First-principles data

crystal	symmetry	system	method	remark	mean density of states in a window of roughly ±0.4 eV centred on EF [states/eV per atom]
ordered ZrSi1.25Ge0.75	Cm, monoclinic	-	WC	-	0.260
Ta	Im-3m, cubic	Mo_Ta, on 1 of 32 sublattice sites	PBE	-	1.217
CsCl-type PdLi	Pm-3m, cubic	Pt_Pd, on 1 of 16 sublattice sites	RPBE	-	0.324
ordered W0.5Mo0.5Te2	P21/m, monoclinic	neutral Mo_Te (site 1 of 4), 24-atom supercell	rVV10	-	0.398
In2Zr2CN3	P4/mmm, tetragonal	-	LDA	-	0.177
WTiSi4	F222, orthorhombic	-	PBEsol	-	0.350
SnCuAg	I4/mmm, tetragonal	Au_Cu, x_Au = 25%	revTPSS	-	0.330
RuLi2Sb2	Cmcm, orthorhombic	Sn_Sb, x_Sn = 25%	SCAN	-	0.497
MoN	P63/mmc, hexagonal	neutral Va_N, 32-atom supercell	PBE	doubtful: the k-mesh, or the interpolation on it, may be too coarse	0.438
Au5Ba	P6/mmm, hexagonal	La_Ba, on 1 of 6 sublattice sites	PBEsol	doubtful	0.389
Cu4SrAs2	R-3m, rhombohedral	neutral Va_Sr, 28-atom supercell	r2SCAN+rVV10	-	0.223
rock-salt HfN	-	neutral C_i, 32-atom supercell	r2SCAN	-	0.261